When an MFM capacitor of P4mm-phase BaTiO3 (001) with its O-terminated RuO2(110) top and bottom electrodes shorted (11 cation planes thick, ending in TiO2, rutile RuO2 strained to fit the film, abrupt single-domain model) is calculated with spin-polarized r2SCAN+rVV10 on geometries relaxed without spin (remark: the same calculation in r2SCAN+rVV10 missed its lab check; sensitive to spin; includes any change in the interface's bonding), the ΔΦ_B for electrons (P away from electrode − P toward electrode) is 0.04 eV.

When a shorted capacitor of wurtzite Al0.67Sc0.33N (0001) between Pt(111) electrodes (8 cation planes thick, ordered alloy with zigzag chains of the rarer cation, fcc Pt strained to fit the film, abrupt single-domain model, with Al in place of all the outermost cations at its top interface, at the top electrode) is calculated with RPBE on r2SCAN+rVV10 geometries (remark: the same calculation in r2SCAN+rVV10 missed its lab check; includes any change in the interface's bonding), the ΔΦ_B for electrons (P away from electrode − P toward electrode) is 0.04 eV.

We ran r2SCAN+rVV10 on a shorted capacitor of polar (Pca21) Hf0.5Zr0.5O2 (001) between Rh(001) electrodes (8 cation planes thick, ordered alloy, fcc Rh strained to fit the film, abrupt single-domain model, polarization counted from cubic fluorite) (remark: this method missed its lab check; the electrode is strained by up to 6.2%; an electrode reconstructed; includes any change in the interface's bonding) and found that its ΔΦ_B for electrons (P away from electrode − P toward electrode) is -0.39 eV, its Φ_n(P away from electrode) − Φ_n(P toward electrode), scaled to a thick film is -0.35 eV and its screening length λ_eff is -0.028 Å.

When the Mo/o-Hf0.5Zr0.5O2/Mo stack in short circuit ((001)-oriented Pca2_1 film, (110)-oriented metal) (8 cation planes thick, ordered alloy, bcc Mo strained to fit the film, abrupt single-domain model, polarization counted from cubic fluorite, with Y in place of all the outermost cations and 1/2 O removed for each outermost cation at its top interface, at the top electrode) is calculated with PBEsol with a finer k-mesh on r2SCAN+rVV10 geometries (remark: the same calculation in r2SCAN+rVV10 missed its lab check; includes any change in the interface's bonding), the ΔΦ_B for electrons (P away from electrode − P toward electrode) is 1.97 eV.